First-principles data

With PET-MAD-S 1.6 (machine-learned potential), we obtain for orthorhombic InGaAlP₃ (Cmc2₁) a volume of 22.1 Å³/atom.
With r2SCAN, we obtain for tetragonal CaPtFeSi₂ (I4̄m2) (remark: without LO-TO splitting) a highest zone-center phonon frequency of 411 cm-1.
With HSE06+D3(BJ), we obtain for monoclinic SO₃ (P2₁/c) (+3% shear deformation between [001] and [010]) a calculated smallest direct gap of 7.847 eV, an energy relative to the unstrained cell of 0.258 meV/atom and a shear stress of 0.208 GPa.
Calculations on cubic AlLaAgIn (F4̄3m) with PBEsol yield a lowest optical phonon at the zone centre (negative if imaginary) of 85.75 cm⁻¹.
Calculations on triclinic AgAuHgSiSeTe₃ (P1) with PBEsol yield a volume of 28.7 Å³/atom.
With AM05, we obtain for tetragonal YPt₂Cu (P4/mmm) (same cell size and shape as YPt₂Pd) a density of states within about 0.2 eV of the Fermi level of 0.189 states/eV per atom and a mean Fermi velocity of 6.854 10⁵ m/s.
With HSE06, we obtain for cubic CaInF₆ (Fm3̄m) a lowest optical phonon at the zone centre (negative if imaginary) of 39.57 cm⁻¹.
With LDA, we obtain for tetragonal Ca₂MgNP (P4/mmm) a volume of 17.7 Å³/atom.
With PBEsol, we obtain for rhombohedral Ca₂Au₃Si (R3̄m) a bulk modulus of 94 GPa.
Calculations on orthorhombic TaMo₃Ni₂ (Fmm2) with LDA (remark: doubtful: it includes the strain energy of another functional's geometry) yield a formation energy of -0.03 eV/atom.
With PBEsol, we obtain for orthorhombic RbBa₂TaO₅ (Immm) ((010)-plane biaxial strain: -1.6%) an energy relative to the unstrained cell of 5.968 meV/atom and a mean in-plane stress, positive in tension of -3.489 GPa.
With PET-OMat-S (machine-learned potential), we obtain for tetragonal Pd₄GeSi (P4mm) a volume of 15.4 Å³/atom.
With HSE06, we obtain for orthorhombic MgGaAl (Imma) a volume of 18.6 Å³/atom.
Calculations on VCu (Pm-3m) with WC yield a density of states within about 0.2 eV of the Fermi level of 1.070 states/eV per atom and a mean Fermi velocity of 2.130 10⁵ m/s.
With Stillinger-Weber (force field), we obtain for trigonal Zn₃S₂Te (P3m1) (remark: without LO-TO splitting) a highest zone-center phonon frequency of 445 cm-1.
Calculations on orthorhombic PbMgSnSe₃ (Imm2) with r2SCAN yield a density of 6.235 g/cm³, a mean distance to the nearest neighbour of 2.836 Å, a lattice constant a of 4.123 Å, a lattice constant b of 5.991 Å, a lattice constant c of 12.66 Å and a mean distance from the Se site to its 6 nearest neighbours of 2.971 Å.